First-principles data

Cu(111) (clean surface), reaction Hf(NMe2)4 → Hf(NMe2)3* + NMe2* (Hf(NMe2)4 = tetrakis(dimethylamido)hafnium) at a full inhibitor layer of thiophene (bound by thiophene → C4H3S* + ½ H2; 4.7 per nm²), less one molecule per cell,, 1.48 nm² supercell, gas pressure 10 Pa
functional: transition-state theory on rev-vdW-DF2//r2SCAN+rVV10
remark: not checked against measurements; a surface atom is drawn up, over an unknown barrier; an unconfirmed saddle; the inhibitors move aside, over an unknown barrier; with estimated vibrations
log10 of the rate constant of the reaction from the adsorbed state in s⁻¹ (250 °C): -10.3

amorphous Si$_{3}$N$_{4}$ with surface densities of 4.3 NH$_{2}$ and 4.3 NH per nm², reaction N-H* + LaCp3 → N-La(C5H5)2* + CpH (LaCp3 = tris(cyclopentadienyl)lanthanum), 1.16 nm² supercell, gas pressure 10 Pa
functional: transition-state theory on optB88-vdW//r2SCAN+rVV10
remark: r2SCAN+rVV10 missed its lab check on sticking probabilities; crowded by its periodic images; its edge-sharing tetrahedra may be unusually reactive; one patch of a glass that a learned potential made; the slab has a lower form
log10 of the net rate per site in s⁻¹, ignoring competing reactions (150 °C): 3.4
log10 of the net rate per site in s⁻¹, ignoring competing reactions (250 °C): 4.1
log10 of the net rate per site in s⁻¹, ignoring competing reactions (350 °C): 4.0
log10 of the net rate per site in s⁻¹, ignoring competing reactions (450 °C): 3.8

one H atom captured in an O vacancy in a-InGaZnO_x (In:Ga:Zn = 1:3:6), charge state +1, H bonded to Ga (1.61 Å) and Zn (2.08 Å), closest O 2.59 Å away from H
functional: r²SCAN
remark: a learned potential made the glass; this method's wavenumbers just missed their lab check
highest harmonic wavenumber of H: 1680 cm-1
Bader charge of H: -0.45 e

In$_{2}$PtBa in Cmcm, orthorhombic, r²SCAN geometry, a < c < b setting
functional: r2SCAN + spin-orbit coupling
product ρλ of resistivity and mean free path (constant mean free path, along a): 22.4 ×10⁻¹⁶ Ω m²
product ρλ of resistivity and mean free path (constant mean free path, along b): 25.3 ×10⁻¹⁶ Ω m²
product ρλ of resistivity and mean free path (constant mean free path, along c): 21.7 ×10⁻¹⁶ Ω m²
product ρλ of resistivity and mean free path (constant mean free path, from the conductivity's mean over directions): 23.0 ×10⁻¹⁶ Ω m²

amorphous multicomponent oxide with In, Ga and Zn cations in a mole ratio of 10:1:1, O atom (bonded to 4 In at 2.15 to 2.23 Å), melt-quench model no. 1, without defects
functional: r2SCAN with semicore states
remark: such values missed their lab check; a learned potential made the glass; the sign means little, as η is near 1
quadrupole coupling C_Q of ¹⁷O: -1.79 MHz

gas-phase reaction Ti(NHMe)4 → Ti(NHMe)3 + NHMe
functional: a collision-limit estimate on ωB97M-V//PBE0-D3(BJ)
remark: not checked against measurements; unsure, as CCSD(T) disagrees
log10 of an upper bound on the high-pressure rate constant in s⁻¹ (200 °C): -17.1
log10 of an upper bound on the high-pressure rate constant in s⁻¹ (300 °C): -10.8
log10 of an upper bound on the high-pressure rate constant in s⁻¹ (400 °C): -6.5

ordered Hf$_{0.5}$Zr$_{0.5}$O$_{2}$ in Pc, monoclinic, oxygen self-interstitial (O$_{i}$), polar orthorhombic phase, Hf and Zr in alternate (001) planes, charge 0, on the O site with 2 Zr at 2.04 to 2.16 Å and 1 Hf at 2.13 Å, atom: O with 1 O at 1.46 Å, 2 Zr at 2.08 to 2.13 Å and 1 Hf at 2.73 Å, bonded to the defect's own O
functional: r²SCAN
Bader charge of O (ground state): -0.71 e
change in the Bader charge of O (from the perfect crystal): 0.61 e

Rh (rhodium) in Fm$\bar{3}$m, cubic, fully relaxed (001)[100] shear deformation
functional: GGA-PBEsol
remark: the same calculation in r2SCAN missed its lab check
ideal shear strength (first peak of the true stress): 20.8 GPa

quartz (silica) in P3$_{2}$21, trigonal, nitrogen-gallium pair (N$_{O}$–Ga$_{Si}$), charge state -1, total spin 1/2, approximate point group C1
functional: PBEsol on HSE06 geometries
net spin on all the Ga atoms: 0.00 electrons
net spin on all the N atoms: 0.86 electrons
net spin on all the O atoms: 0.11 electrons
net spin on all the Si atoms: 0.02 electrons

reaction of an adsorbed fluorine atom with Si$_{2}$H$_{6}$* to produce surface-bound SiH$_{3}$SiH$_{2}$ and HF species on the Si-terminated C49-TiSi$_{2}$(021) facet (unit cell with a < c < b)
functional: r2SCAN+rVV10//rev-vdW-DF2
remark: the same calculation in rev-vdW-DF2 missed its lab check; a lower path, on which other bonds change too, may exist
activation barrier from the separately adsorbed reactants: 1.41 eV

O interstitial in amorphous In-Zn-O (In:Zn = 1:1), at a site where it rests at charge 0 as a peroxide ion, with O bonded to Zn at 1.97 Å, In at 2.33 Å, In at 2.40 Å, and O bonded to In at 2.17 Å, Zn at 2.35 Å, In at 2.38 Å
functional: r²SCAN
remark: a learned potential made the glass; not checked against measurements, and a related check on crystals missed; the RPA puts such levels lower in energy; one site in one model
transition level below conduction band (0/-2): 0.34 eV

W(110) (clean surface), reaction WCl5 → WCl4* + Cl* at a full inhibitor layer of aniline (bound by aniline → C6H6N* + ½ H2; 2.0 per nm²), 1.48 nm² supercell
functional: r2SCAN+rVV10
remark: not checked against measurements; the inhibitors move aside, over an unknown barrier
reaction energy (from the separated reactants to the adsorbed products): -4.92 eV